Simulation summary

We ran r²SCAN on HSE06 geometries on a Cl-on-C substitution neighboring a Ti-on-Si substitution in 4H-carborundum (space group P6_3mc, no. 186) (4H polytype, charge +2, spin 1/2, on the quasi-cubic site of C and the quasi-cubic site of Si, about Cs symmetry, nucleus: Cl with 3 Si at 2.28 to 2.31 Å and 1 Ti at 2.42 Å, part of the defect, 2.42 Å from the atom with the most spin) (remark: rough, as it's sensitive to the k-mesh; the isotropic part lacks core polarization; in a test radical the isotropic part was over 25% off the all-electron value) and found that its isotropic ³⁵Cl hyperfine coupling a is -5.55 MHz and its axial ³⁵Cl hyperfine coupling b (A∥ = a + 2b) is -0.20 MHz.
We ran r²SCAN on HSE06 geometries on a Cl-on-O substitution neighboring an O interstitial in α-aluminium oxide (space group R-3c, no. 167) (charge 0, spin 1/2, about C1 symmetry, nucleus: Cl with 4 Al at 2.16 to 2.31 Å, part of the defect, 3.12 Å from the atom with the most spin) (remark: this charge is never the stable one; the isotropic part lacks core polarization; in a test radical the isotropic part was over 25% off the all-electron value) and found that its isotropic ³⁵Cl hyperfine coupling a is -2.90 MHz and its axial ³⁵Cl hyperfine coupling b (A∥ = a + 2b) is 0.14 MHz.
When a Cl-on-O substitution neighboring an Y-on-Zr substitution in monoclinic zirconium oxide (space group P2_1/c, no. 14) (charge +1, spin 1/2, on the O site with 3 Zr at a mean 2.09 Å, about C1 symmetry, nucleus: Cl with 2 O at 2.37 to 2.70 Å, 3 Zr at 2.47 to 3.03 Å and 1 Y at 2.74 Å, part of the defect, 2.37 Å from the atom with the most spin) is calculated with r²SCAN on HSE06 geometries (remark: this charge is never the stable one; the isotropic part lacks core polarization; in a test radical the isotropic part was over 25% off the all-electron value), the isotropic ³⁵Cl hyperfine coupling a is 67.2 MHz and the axial ³⁵Cl hyperfine coupling b (A∥ = a + 2b) is 27.8 MHz.